DFT results

BeSn4O2(BO3)2 (space group P-4) / r2SCAN with independent particles and HSE06's gap / electronic contribution to the relative permittivity at the independent-particle level 4.66 / polarization anisotropy of the absorption onset 0.65 eV / photovoltaic efficiency limit for an absorber thickness of 500 nm 19.2 % / abs. coeff. (589 nm) 0.00 per μm
NaAlO2 (space group Pbca, #61) / DFT-r2SCAN / average volume per atom 12.0 Å3/atom
CaTa4O11 (space group P6322, #182), temperature: 300 / DFT-r2SCAN / largest eigenvalue of κ_lat (r2SCAN, phonon BTE, T = 300 K) 3.27 W/m·K / average lattice thermal conductivity κ_L at 300 K without isotope scattering (Boltzmann transport equation, r2SCAN) 2.49 W/m·K / four-phonon contribution to the total scattering rate of heat-carrying phonons at 300 K (BTE, r2SCAN) 14 % / Λ at κ_cum/κ_L = 0.5 (r2SCAN phonon BTE, 300 K) 20.2 nm
RbYO2 (space group R-3m) / DFT-HSE06 / enthalpy of formation -2.77 eV per atom
KYS2 (space group R-3m, #166) / DFT-r2SCAN / ε_∞ 4.42 / min ω_opt(Γ) 107 cm⁻¹ / highest phonon frequency at Γ with the non-analytical term correction 319 cm⁻¹ / lowest polar phonon frequency 167 cm⁻¹ / Δn(0) 0.91
AgSr2BiS4 (space group Cmmm, #65) / DFT-r2SCAN / average volume per atom 25.2 Å3/atom
LaCd2SbO6 (space group Cm, #8) / DFT-HSE06 / magnetic moment 0.00 μ_B/atom
Zn12As2S15 (space group Cm, #8) / DFT-HSE06 / calculated minimum direct energy gap 2.41 eV
In2TeSe2 (space group I41md, #109), start: r²SCAN / GW (G0W0 from r2SCAN) / calculated energy band gap 2.67 eV
YB3O6 (space group P-6c2, #188) / DFT-HSE06 / calculated minimum direct energy gap 6.05 eV
LiScSe2 (space group Fd-3m) / r2SCAN+rVV10 / static dielectric constant ε_0 19.7
Na2PtAg3 (space group R-3m) / anisotropic Eliashberg theory in PBEsol / T_c obtained by solving the anisotropic Eliashberg equations 0.0 K
jadeite (NaAlSi2O6) / DFT-r2SCAN / density ρ 3.34 g cm⁻³ / energy relative to competing phases -6 meV atom⁻¹ / cohesive energy per atom 6.11 eV per atom; vs experiment: density = 3.3 g/cm³ (monoclinic)
PbLuCuSe3 (space group Cmcm, #63) / r2SCAN, averaged at 300 K / ⟨m_h*⟩ 0.891 m_e
PdPtCuGa (space group P4/nmm, #129) / DFT-PBEsol / density ρ 13.22 g cm⁻³ / N(E_F) 0.26 per eV per atom
Cu2BeCl4 (space group I-42m) / DFT-r2SCAN (remark: without LO-TO splitting) / top zone-centre optical mode 528 cm⁻¹